{"compound": "Cs2NiO3", "space_group": "Cmcm", "method": "r²SCAN+U", "largest atomic magnetic moment [μB]": 1.14, "saturation magnetization [T]": 0.00, "energetic preference for ferromagnetism over the lowest-lying alternative ordering [meV per magnetic atom]": -13}
{"compound": "CdV4O11", "space_group": "Cmcm", "system": "(010) slab", "method": "r2SCAN", "ionisation energy [eV]": 8.79}